First-principles data

m-HfO2 (-111) slab in vacuum (P21/c, 6 cation layers), H2O-covered faces (2 per face), doped with 2 Al on Hf sites and 1 O vacancy per 44 Å² cell, dopants at the film center by r2SCAN+rVV10 (remark: not checked against measurements) -> mean effective coordination number of Al 4.75, mean bond length of Al 1.863 Å, mean Bader charge of Al 2.50 e, shortest distance from Al to Al 3.27 Å, shortest distance from Al to O vacancy 2.17 Å, mean change in the bond vectors far from the dopants 0.05 Å
monoclinic HfO2 (P21/c), tungsten-strontium pair (WHf–SrHf), charge -1, spin 1/2, about C1 symmetry, nucleus: O with 1 W at 1.95 Å and 2 Hf at 2.14 to 2.16 Å, 1.95 Å from the atom with the most spin by r2SCAN on HSE06 geometries -> quadrupole coupling eQVzz/h of ¹⁷O -2.74 MHz, net spin on the atom (in its Voronoi cell) 0.038 electrons
an O vacancy with added NH near the interface of amorphous Al2O3 on amorphous In3GaZn2O8, 0.4 Å into the amorphous In3GaZn2O8 from interface 1 by DFT-HSE06 (remark: one site in one model; a lower structure may be missing; its depth differs with its charge; not checked against measurements) -> binding energy (positive if bound) relative to a free NH radical (charge +2 before and after) 1.62 eV
Ni3Si (Pm-3m), La on Ni's site by PBEsol on r2SCAN geometries (remark: not checked against measurements) -> solution energy (against bulk La and bulk Ni) 4.10 eV
homogeneous gas-phase protolytic reaction between BBr3 and (CH3)3CNH2 producing BBr2NHC(CH3)3 and HBr by ωB97X-D3(BJ) -> reaction entropy at 298 K and 1 bar -24.4 J/(mol K), zero-point contribution to the reaction enthalpy -7.6 kJ/mol
amorphous indium zinc oxide with an atomic In:Zn ratio of 1:2, O atom (neighbours Zn at 1.92 Å (which has 3 O), In at 2.10 Å (5 O), Zn at 2.11 Å (5 O), In at 2.19 Å (5 O); 2.94 Å from the defect) at an O vacancy holding one H (charge +1; as H on metal; the missing O was bonded to 1 In and 3 Zn; nearest metals Zn at 1.9 Å, Zn at 1.9 Å, In at 2.4 Å, Zn at 2.8 Å and In at 3.0 Å) by r2SCAN ΔSCF (remark: not checked against measurements; a learned potential made the glass; includes a lasting rearrangement of the glass; without the cell's charged background, about 0.2 eV higher per unit of positive charge) -> core-level O 1s binding-energy shift (relative to its element's mean in the defect-free film) 0.14 eV
first transition state in the aqueous cleavage of the Hf-O bond of Hf(OSiH3)2(OH)-OSiH3 (a cluster model of a silicate of Hf) by HCl, 3 further explicit waters, etchant at 1 mol/L, its parts already together, a path on which the metal first binds the new group; at this point: Hf-Cl forms by B3LYP-D4/C-PCM -> Hf-O distance (bond to the leaving group) 2.011 Å, magnitude of the imaginary frequency 56 cm-1, Hf-Cl distance (forming bond) 3.326 Å, angle between the forming bond and the bond to the leaving group 78 degrees
Pd2Si (P-62m), interstitial copper (Cu_i) diffusion by optB86b-vdW on r2SCAN geometries (remark: not checked against measurements; the whole cell distorts, so it may depend on the cell's size; a lower path may be missing) -> migration barrier (within the (001) plane) 1.88 eV, migration barrier (in all three dimensions) 2.99 eV, solution energy at the highest saddle (against bulk Cu) 2.26 eV
Ru substituting for Co at the Σ9 (221)[1-10] symmetric tilt grain boundary in fluorite CoSi2, 0.79 solute atoms per nm² by r2SCAN + Landauer transport (remark: this method missed its lab check on pure metals' clean boundaries; may not be converged) -> specific resistance added to the clean boundary's -0.1 fΩ m², specific resistance 1.88 fΩ m², mean electron reflection probability 60.4 %, Landauer conductance per area 0.3218 ×10¹⁵ S/m²
surface reaction Ni(CH2CHCH2)2_ads → Ni(CH2CHCH2)(CH2CHCH)_ads + H_ads on NiSi(010) terminated by both Ni and Si atoms (axis convention b < a < c) by harmonic transition-state theory on RPBE//rev-vdW-DF2 -> log10 of the forward rate constant in s⁻¹ (200 °C) 3.4, log10 of the forward rate constant in s⁻¹ (300 °C) 5.2, log10 of the forward rate constant in s⁻¹ (400 °C) 6.4, log10 of the backward rate constant in s⁻¹ (300 °C, per site at unit coverages) 3.4, log10 of the reaction probability per collision from the gas (300 °C) -0.1
amorphous gallium zinc oxide with an atomic Ga:Zn ratio of 1:2, Zn atom (bonded to 4 O; to 3 O without the defect; 3.81 Å from the defect) at an O vacancy holding one H (charge +1; as H on metal; the missing O was bonded to 1 Ga and 3 Zn; nearest metals Ga at 1.9 Å, Zn at 2.0 Å, Zn at 2.5 Å, Zn at 2.6 Å and Zn at 3.5 Å) by HSE06 on r2SCAN geometries (remark: such values missed their lab check; a learned potential made the glass) -> quadrupole coupling C_Q of ⁶⁷Zn -20.9 MHz
dimerized Ge(100)-(2×1) slab with one Ge–SH and one Ge–H bond per dimer (all Ge–SH on the same side of the row), band of the Ge-S stretch of SH bonded to Ge (mixed with the Ge-S stretch of S bonded to Ge and Si; 2 modes per cell) at the reacting site after the step S-H* + SiMe3(NMe2) → S-SiMe3* + HNMe2, 1.3 nm² per periodic cell by r2SCAN+rVV10 (remark: the product may have lower forms) -> mean length of the stretching bonds 2.247 Å, Cartesian force constant between the bond's two atoms (along the bond) 10.1 eV/Å², share of the named motion in the band 47 %